With r2SCAN on HSE06 geometries, we obtain for antisite N on the Si sublattice in beta-Si3N4 (charge -2, spin 1/2, about C1 symmetry, nucleus: Si with 4 N at 1.73 to 1.78 Å, 2.76 Å from the atom with the most spin) (remark: the isotropic part lacks core polarization) a Fermi-contact hyperfine coupling a for silicon-29 of -16.4 MHz and an axial spin-dipolar term b of the ²⁹Si A-tensor (A∥ = a_iso + 2b) of -2.18 MHz.
Calculations on the gas-phase dissociation ZnMe(OSiMe3) → Zn(OSiMe3) + CH3 with B2GP-PLYP-D3(BJ)//ωB97X-D3(BJ) (remark: not checked against measurements) yield a bond cleavage energy at 0 K of 3.20 eV.
Calculations on the reaction Al(CH3)3F* → Al(CH3)2F* + CH3* on Al-terminated Al3Ti(110) with RPBE//rev-vdW-DF2 yield a forward activation barrier from the adsorbed reactant of 0.31 eV.
Calculations on GaN (wurtzite), Yb content 33.3% of cation sites (stress-free, one quasi-random Ga32Yb16N48 cell, single domain) with HSE06 (remark: not checked against measurements) yield an e33 of 1.79 C/m², an e31 of -0.59 C/m², an e15 of -0.29 C/m² and an e31,f of -1.54 C/m².
Calculations on perovskite BaTiO3 with 2 Ca for Ba in 8 formula units (one quasi-random cell, stress-free, space group P4mm, pseudocubic axes a ≤ b ≤ c) with PBEsol on r2SCAN+rVV10 geometries (remark: this method missed its lab check) yield a clamped-ion permittivity ε∞,a of 6.27, an ε^∞_bb of 6.27 and an ε^∞_cc of 5.54.
Calculations on an isolated pair of neutral He and Ag atoms (lowest electronic state found, head-on collision, by centre-of-mass energy) with scalar-relativistic Hartree-Fock (remark: not checked against measurements) yield an internuclear separation at closest approach for E = 1 eV of 1.807 angstrom, an internuclear separation at closest approach for E = 3 eV of 1.454 angstrom, an internuclear separation at closest approach for E = 10 eV of 1.147 angstrom, an internuclear separation at closest approach for E = 30 eV of 0.892 angstrom, an internuclear separation at closest approach for E = 100 eV of 0.633 angstrom and an internuclear separation at closest approach for E = 300 eV of 0.4441 angstrom.
With r²SCAN, we obtain for the Σ21 (541)[-111] symmetric tilt grain boundary in rock-salt TiN (remark: not checked against measurements) a grain boundary energy per unit area of 2.401 J m⁻² and an excess volume divided by interface area, δV of 0.48 angstrom.
With RPBE on rescaled rev-vdW-DF2 geometries, we obtain for the Ta_Pt defect 1.0 Å beneath the Si-terminated (011) surface of PtSi (axes b < a < c) (remark: the same calculation in rev-vdW-DF2 missed its lab check on pure metals) an E_f(Ta_Pt) with respect to solid Ta and Pt of 1.65 eV and an E_seg (vs. equivalent site 4.0 Å deep, negative when this site is preferred) of 0.51 eV.
With transition-state theory on r2SCAN+rVV10, we obtain for the etch step (*Ge)(*GeH)GeF2 + HF(g) → (*Ge)GeF3 + *GeH2 (HF breaking the Ge-Ge chain bond; once the site has reacted with 1 HF) on Ge(110) surface with each topmost Ge atom bonded to one H atom (1.36 nm² cell) (remark: this method missed its lab check on barriers) a base-10 logarithm of the reaction rate in s⁻¹ per unoccupied site, starting from the gaseous reactant at 1 Torr and 25 °C of -15.3, a base-10 logarithm of the reaction rate in s⁻¹ per unoccupied site, starting from the gaseous reactant at 1 Torr and 250 °C of -7.7, a base-10 logarithm of the reaction rate in s⁻¹ per unoccupied site, starting from the gaseous reactant at 1 Torr and 600 °C of -3.5, a log10(k/s⁻¹) for barrier crossing from the adsorbed state at 25 °C of -11.4, a log10(k/s⁻¹) for barrier crossing from the adsorbed state at 250 °C of -1.4 and a log10(k/s⁻¹) for barrier crossing from the adsorbed state at 600 °C of 3.9.
With ωB97X-D3(BJ), we obtain for gaseous TaCl2I (name: dichloroiodotantalum) (remark: a ground state's spin is unsure) an E_ZPE of 0.076 eV.
Calculations on the gas-phase reaction MnEt(CO)5 → MnEt(CO)4 + CO with PBE0-D3(BJ) yield a Mn-C bond distance to the departing ligand in the reactant complex of 1.833 angstrom, a total Wiberg-Mayer bond order to the leaving ligand of 0.74, a relaxed force constant of the bond that breaks of 262 N/m, a net Bader charge on the leaving group in the reactant of -0.14 e and an electronic dissociation energy to unrelaxed fragments of 190 kJ/mol.
Calculations on the etch step (*O)2Si(OH)2 + H3PO4(g) → (*O)Si(OH)2(OPO(OH)2) + *OH (H3PO4 breaking the Si-O back bond; once the site has reacted with 1 H2O) on α-cristobalite SiO2(101) with 4.9 single silanols per nm² (1.63 nm² cell) with ωB97M-V//r2SCAN+rVV10 (remark: r2SCAN+rVV10 missed its lab check on barriers; a higher saddle may lie on the way; the saddle may be that of another motion) yield an activation energy from the adsorbed state of 1.26 eV, an ETS − E_separated reactants of -0.18 eV and a transition-state energy relative to the final state, ETS − EFS of 0.57 eV.